First-principles data

Within PBEsol, trigonal BrClLi<sub>2</sub> in P3m1 is found to have a lowest Γ-point phonon frequency excluding acoustic modes (imaginary reported as negative) of 57.44 1/cm and an average high-frequency dielectric constant of 2.701.